{"compound": "CsRb2LaBr6", "space_group": "P21/c", "method": "HSE06 hybrid DFT", "calculated E_g [eV]": 5.71}
{"compound": "ordered LiHf0.5Ti0.5RhSn", "space_group": "P-4m2", "method": "HSE06 hybrid DFT", "calculated E_g [eV]": 1.63}
{"compound": "Y2Sn3", "space_group": "P4/m", "method": "r2SCAN meta-GGA", "plasma frequency [eV]": 3.19, "Fermi velocity v_F (rms) [×10⁵ m/s]": 4.93, "figure of merit ρ_0λ [×10⁻¹⁶ Ω m²]": 26.2, "lowest Drude plasma frequency [eV]": 2.53, "maximum plasma energy ħω_p [eV]": 3.48, "resistivity scaling figure of merit ρλ for the best axis [×10⁻¹⁶ Ω m²]": 23.1}
{"compound": "ThPoS", "space_group": "Pnma", "method": "r2SCAN+rVV10", "first-neighbor distance r(Th–S) [angstrom]": 2.85, "first-neighbor distance r(Th–Po) [angstrom]": 3.34}
{"compound": "orthorhombic metaboric acid (H3B3O6)", "method": "r2SCAN+rVV10", "elastic tensor component C44 [GPa]": 1.7, "elastic tensor component C55 [GPa]": 25.8, "elastic tensor component C66 [GPa]": 3.4}
{"compound": "TiPd4Au", "space_group": "Cmme", "method": "r2SCAN meta-GGA", "density of states at the Fermi level [per eV per atom]": 0.64}
{"compound": "ScNi4Al8", "space_group": "I4/mmm", "method": "r2SCAN meta-GGA", "mean ε2 over 800–2500 nm (interband only, no Drude term)": 41}
{"compound": "Ba2Pt4Zn3Sn", "space_group": "P-4m2", "method": "r2SCAN meta-GGA", "ε_1 at 633 nm": -8.8, "optical dielectric constant (imaginary part, 633 nm)": 16}
{"compound": "Zr3NiC", "space_group": "Cmcm", "method": "r2SCAN meta-GGA", "unscreened Drude plasma frequency ħω_p [eV]": 2.82, "lowest bare plasma energy over all polarisations [eV]": 2.29, "lowest plasmon energy ħω_pl [eV]": 17.32, "localised surface plasmon Q factor (−ε_1/ε_2) for 633 nm light": 0.25, "absorptance averaged over the solar spectrum in the opaque limit [%]": 44, "light transmittance τ_v of a 10 nm layer [%]": 31}
{"compound": "Sr2CuIn3", "space_group": "Cm", "method": "r2SCAN meta-GGA", "remark": "metallic, and in good metals electrons carry most of the heat", "κ_e (Wiedemann–Franz, 300 K) [W/m·K]": 12, "B/G": 1.78, "longitudinal speed of sound [km s⁻¹]": 3.56, "shear wave velocity [km s⁻¹]": 2.02, "Debye-averaged speed of sound [km s⁻¹]": 2.24, "θ_D [K]": 222, "κ_min [W/m·K]": 0.46}
{"compound": "NiPd5Cu4", "space_group": "P4/mmm", "method": "r2SCAN meta-GGA", "plasma frequency [eV]": 4.62, "Fermi velocity v_F (rms) [×10⁵ m/s]": 4.90, "figure of merit ρ_0λ [×10⁻¹⁶ Ω m²]": 13.1, "lowest Drude plasma frequency [eV]": 4.32, "maximum plasma energy ħω_p [eV]": 4.76, "resistivity scaling figure of merit ρλ for the best axis [×10⁻¹⁶ Ω m²]": 11.8}
{"compound": "Ta3V3Rh2", "space_group": "Pmm2", "method": "r2SCAN meta-GGA", "tantalum 5d occupation number per atom": 4.1, "occupied Ta 5d band center relative to the Fermi level [eV]": -2.53, "vanadium 3d occupation number per atom": 3.9, "occupied V 3d band center relative to the Fermi level [eV]": -1.70, "rhodium 4d occupation number per atom": 8.1, "occupied Rh 4d band center relative to the Fermi level [eV]": -3.56}